reaction 22 HfSi(s) + Hf(CH3)2Cp2(g) → 11 HfSi2(s) + 12 HfC(s) + 8 H2(g) by RPBE//rev-vdW-DF2 (remark: this method missed its lab check, putting depositions too far uphill) → ΔE_el for the reaction -1.74 eV, free energy change of the reaction at 200 °C, 1 bar of each gas -7.43 eV, free energy change of the reaction at 300 °C, 1 bar of each gas -8.18 eV, free energy change of the reaction at 400 °C, 1 bar of each gas -8.98 eV
Si3H8* → SiH3SiHSiH3* + H* on Si-terminated C54-TiSi2(111) with 5.9 I/nm² preadsorbed, A = 1.36 nm² by harmonic transition-state theory on r²SCAN+rVV10//rev-vdW-DF2 (remark: the same calculation in rev-vdW-DF2 missed its lab check on clean surfaces' barriers; the layer has a lower arrangement that the search missed) → log10(reaction probability per collision from the gas) at 300 °C, site blocking by the layer ignored -12.2
Mo (space group Im-3m), ordered alloy with Ta on 1 of 16 Mo sites, neutral Mo15Ta cell of symmetry Pm-3m, in tension along [100], other stresses relaxed by r²SCAN → [010] lateral strain at a longitudinal tensile strain of 1% -0.2 %, [010] lateral strain at a longitudinal tensile strain of 2.5% -0.6 %, [010] lateral strain at a longitudinal tensile strain of 5% -1.2 %, [010] lateral strain at a longitudinal tensile strain of 7.5% -1.8 %, [010] lateral strain at a longitudinal tensile strain of 10% -2.4 %, [010] lateral strain at a longitudinal tensile strain of 12.5% -3.2 %
RhCl(CO)2(ads) on (Al,Rh)-terminated RhAl(110) with CH3(ads) already present at 5.9 nm⁻², A = 1.01 nm² by rev-vdW-DF2 (remark: this method missed its lab check on clean surfaces; it may split as it lands) → energy of adsorption (negative = exothermic) -2.62 eV
amorphous InZnO_x (In/Zn = 1/1), O atom (of a hydroxyl; neighbours Zn at 2.13 Å (which has 4 O), In at 2.24 Å (6 O), In at 2.40 Å (5 O); H at 0.990 Å; 0.99 Å from the defect) at interstitial H (charge +1; as a hydroxyl; nearest metals Zn at 2.2 Å, In at 2.6 Å, In at 2.7 Å, In at 2.7 Å and In at 2.9 Å) by LAK on r²SCAN geometries (remark: such values missed their lab check; a learned potential made the glass) → nuclear quadrupole coupling constant C_Q of ¹⁷O -4.64 MHz, EFG asymmetry parameter η 0.76
CH2CNH adsorbed on Pt(111) by r²SCAN+rVV10//rev-vdW-DF2 (remark: the same calculation in rev-vdW-DF2 missed its lab check on binding energies) → harmonic-oscillator adsorption free energy at 10 Pa, 200 °C -0.99 eV, harmonic-oscillator adsorption free energy at 10 Pa, 300 °C -0.70 eV, harmonic-oscillator adsorption free energy at 10 Pa, 400 °C -0.42 eV
oxidative addition reaction IrCl(CO)3 + SiH2Cl2 → IrH(SiHCl2)Cl(CO)3 in the gas phase by transition-state theory with Eckart tunneling on ωB97M-V//ωB97X-D3(BJ) (remark: this method missed its lab check on rates; may be far slower at low pressure) → log10 of the per-collision reaction probability at 100 °C in the high-pressure limit -8.1, log10 of the per-collision reaction probability at 200 °C in the high-pressure limit -7.6, log10 of the per-collision reaction probability at 300 °C in the high-pressure limit -7.3, log10 of the per-collision reaction probability at 400 °C in the high-pressure limit -7.1
ZrO2 with the monoclinic P21/c structure, Nd acceptors on 6.25% of the cation sublattice, O-site vacancies (1.56%) providing charge compensation, in-plane lattice fixed to the polar phase's (001) plane at -2% biaxial strain, most stable orientation of this phase, one Zr30Nd2O63 special quasirandom structure by HSE06 on r²SCAN+rVV10 geometries (remark: not checked against measurements; 4f levels left out) → theoretical bandgap (counting any defect levels) 5.02 eV
reaction Al(EtCp)(CH3)* → Al(EtCp)* + CH3* on Al/Co-terminated CoAl(110) by harmonic transition-state theory on rev-vdW-DF2 (remark: this method missed its lab check on barriers; an adsorbate's ring lies on the surface, and has nearly left its metal; a much lower path may exist) → log10 of the forward rate constant in s⁻¹ at 200 °C -3.5, log10 of the forward rate constant in s⁻¹ at 300 °C -0.9, log10 of the forward rate constant in s⁻¹ at 400 °C 1.0
fluorite CaF2, point defect Be_i, lowest-energy state along the hop path by PBEsol (remark: a rival form or path lies close; not checked against measurements) → min eig(P_ij), elastic dipole tensor, q = +2, E_F − E_VBM = 0 (positive for expansion) 10.0 eV, intermediate principal double-force moment of the defect (elastic dipole, positive = expansive), charge +2, Fermi level at the top of the valence band 13.6 eV, largest principal value of the elastic dipole tensor in charge state +2 with the Fermi level at the VBM (positive for lattice expansion) 13.6 eV
a-SiO2 (4.1 OH/nm²), band of the bend of OH bonded to Si (mixed with the motion of the slab's own bonds; Si-O stretch of OH bonded to Si; the 2nd highest in wavenumber of 3 such; one mode per cell) at the reacting site before the step O-H* + Si(nPr)(OMe)3 → O-Si(OMe)3* + C3H8, simulation cell of 1.5 nm² by rev-vdW-DF2 (remark: such values missed their lab check in r2SCAN+rVV10; one small patch, and a learned potential made the glass; less sure, as it couples to atoms that were held) → harm. freq. 851 cm⁻¹
Cu atom occupying an Hf site in amorphous Hf41Si11N48, arithmetic mean over sites by PBEsol on r²SCAN geometries (remark: not checked against measurements; a learned potential made the glass; some hops differ from the host atom's; only 2 sites gave a value; sites were chosen for an easy hop of the host's atom) → binding energy to a neighboring Hf vacancy (positive = attractive) -0.52 eV, E_a(vacancy hop) − E_a(Hf self-hop), from barrier difference minus vacancy binding -0.80 eV
gaseous TiF4(PMe3), name: tetrafluoro(trimethylphosphine)titanium by binary-encounter-Bethe (BEB) theory on G0W0 levels//ωB97X-D3(BJ) (remark: not checked against measurements) → peak electron-impact TICS 20.1 Å², electron energy at the ionization cross section maximum 90 eV
rhombohedral Bi2Te3 (space group R-3m), interstitial Au by HSE06 (remark: a charge may not be stable; a lower state may be missing; a further charge may be stable; this method missed its lab check) → lowest value of q among the stable charge states -1 e
amorphous indium gallium zinc oxide with an atomic ratio of In:Ga:Zn = 1:2:1, O atom (bonded to 2 In, 1 Ga and 1 Zn; 3.15 Å from the defect) at interstitial H (charge +1; as a hydroxyl; nearest metals Ga at 2.4 Å, Ga at 2.8 Å, Ga at 2.8 Å, Zn at 2.8 Å and Ga at 2.9 Å) by HSE06 on r²SCAN geometries (remark: such values missed their lab check; a learned potential made the glass; includes a lasting rearrangement of the glass) → nuclear quadrupole coupling constant C_Q of ¹⁷O -1.65 MHz
Ir(acac)(CO)2 adsorbed on Zn-precovered Ir(111) (15.5 Zn/nm²), 1.61 nm² cell, acac: acetylacetonate by optB88-vdW//rev-vdW-DF2 (remark: the same calculation in rev-vdW-DF2 missed its lab check on clean surfaces; it binds differently on the clean surface) → ΔΔE_ads vs. clean surface (positive = weaker binding) 1.91 eV
aluminum (110) (clean starting surface, added fluorine coverage 1.1 nm⁻²), recoil ejection of AlF from the surface, whole AlF group kicked along the outward surface normal, 7 Al–Al bonds to the surface, group's Al atom 1.68 Å below the topmost atom, 0.90 nm² cell, 0 K by RPBE on r²SCAN geometries (remark: the same calculation in r2SCAN missed its lab check on differences between elements' cohesive energies) → energy required to fully detach neutral AlF without re-optimisation of either fragment 1.70 eV
amorphous Al2O3 on (-201) β-Ga2O3, O atom (bonded to 3 Al at 1.78 to 1.93 Å; 2.3 Å from the defect's centre; 4.6 Å into the amorphous Al2O3 from the other interface) at an O vacancy (charge 0; 5.4 Å into the amorphous Al2O3 from the interface) in a stack by HSE06 (remark: one small model of the interface; the glass has partly ordered) → q_O (IAO, ground state) -0.90 e
Se-doped GaAlAs2 (P-4m2, 3.12% of As sites substituted, 6.8×10²⁰ cm⁻³), neutral dopants arranged periodically in an ordered alloy, fixed undoped r2SCAN cell, without spin-orbit interaction by r²SCAN (remark: the same calculation in HSE06 missed its lab check; the sampled k-points may miss some valleys) → Fermi energy measured from the top of the valence band 1.898 eV, absorption-edge blueshift 0.383 eV, electron optical effective mass 0.326 m₀, unscreened plasma energy ħω_p 1.70 eV
HfSiO4 (space group I41/amd), interstitial N by G0W0@r²SCAN + r²SCAN relaxation energies (remark: a lower state may be missing; the host's gap may be too narrow; not converged with the cell's size; not checked against measurements) → ε(0/1-) − E_v 3.39 eV
NH2 adsorbed on a fluorinated MgO(111) surface with 13.1 F per nm² in bridging sites, 1.09 intact molecules per nm² by HSE06-D3//r²SCAN+rVV10 (remark: not checked against measurements) → adsorption energy, defined as E(adsorbate/surface) − E(surface) − E(free adsorbate) -0.14 eV
Ru(0001), with a quarter layer of O in hcp hollows (2×2), band of the in-plane vibration of H bonded to three Ru (the higher in wavenumber of 2 such; one mode per cell) at the reacting site after the step Pt(MeCp)Me3 → C9H15Pt* + H* (Pt(MeCp)Me3 dissociates at a C-H bond of the ring's methyl), simulation cell of 1.0 nm² by PBEsol (remark: such values missed their lab check in r2SCAN+rVV10; the product may have lower forms) → harm. freq. 897 cm⁻¹
hydroxylated m-HfO2(-111) with 2.3 terminal and 2.3 bridging OH groups per nm², band of the bend of OH bonded to two Hf (the 2nd highest in wavenumber of 5 such; one mode per cell) at the reacting site after the step O-H* + TiCl4 → O-TiCl3* + HCl, simulation cell of 1.3 nm² by PBEsol (remark: not checked against measurements; the product may have lower forms) → infrared intensity I_⊥ (per cell, field perpendicular to the surface plane) 1.0 km/mol
the reaction CoCp(CO)2* → Co(CO)2* + (Cp)* on Co/Si-terminated CoSi(100) precovered with 5.1 CH3 per nm², 1.56 nm² cell by rev-vdW-DF2 (remark: this method missed its lab check on clean surfaces' barriers; DFT didn't follow the whole path) → activation energy from the adsorbed reactant 1.23 eV, transition-state energy referenced to the vapor-phase reactant -0.53 eV